DFT results

Formula; System; Method; Remark; Difference of the Ta 4f binding energy from that of gaseous TaF5 (the solid's counted from the Fermi level, and the gas's from the vacuum level) [eV]; Core-level Ta 4f binding-energy shift (relative to the mean line inside the electrode) [eV]
amorphous Al2O3 between TaN(001) electrodes; "Ta atom (bonded to 5 N at 2.15 to 2.30 Å and 1 Al at 2.71 Å; in the electrode's outer plane) in a stack"; LAK ΔSCF on r²SCAN geometries; "atoms' shifts narrowly missed their lab check; one small model of the interface; the stack has a lower, rebuilt form"; -11.93; -0.25